PET-OMat-S (machine-learned potential) run on MoWAl10 [P312], 1 + 1 superlattice finished: bulk modulus B0 = 143 GPa
DFT-r2SCAN run on cubic RhIn₂ [Fm3̄m, cubic] finished: formation energy from the elements = -0.39 eV per atom
MS-PBEl run on tetragonal RbCuC₂ [P4₂/mmc, tetragonal] finished: calculated energy band gap = 2.19 eV
DFT-r2SCAN run on orthorhombic IrCd₄ [Ccce, orthorhombic] finished: density of states N(E) averaged over approximately EF ± 0.4 eV = 0.420 states/eV per atom
optPBE-vdW run on tetragonal AuAlZn [P4/nmm, tetragonal], 3 + 3 superlattice finished: calculated energy band gap = 0.00 eV
HSE06+D3 run on monoclinic CuAgC₄N₆ [C2/m, monoclinic], 1 + 1 superlattice (remark: doubtful: two programs disagree under rev-vdW-DF2) finished: V/N = 15.0 Å^3/atom
PBEsol+DMFT run on tetragonal NbWGa [I4mm, tetragonal] finished: max. long-lived d moment (PM state) = 0.076 μ_B, maximum instantaneous local moment of a d shell = 1.704 μ_B, mass enhancement m*/m = 1.045
DFT-PBEsol run on cubic HfCu₃ [Pm3̄m, cubic] finished: V/N = 14.2 Å^3/atom
DFT-PBEsol run on tetragonal MgHgCd₂Se₄ [I4̄, tetragonal], 1 + 1 superlattice finished: reciprocal of the direction-averaged inverse hole effective mass = 0.173 m_e
DFT-PBEsol run on V5Pt [Cmmm] finished: formation energy from the elements = -0.29 eV per atom
BLYP run on monoclinic CoIr₂PdSi₂Ge₂ [Pm, monoclinic], 1 + 1 superlattice finished: density of states N(E) averaged over approximately EF ± 0.4 eV = 0.339 states/eV per atom
DFT (LDA) run on tetragonal Mn₂AlGa [P4/mmm, tetragonal] finished: density of states N(E) averaged over approximately EF ± 0.4 eV = 0.556 states/eV per atom, spin polarization around the Fermi energy = -37.91 %, maximum atom-resolved spin moment = 2.565 μ_B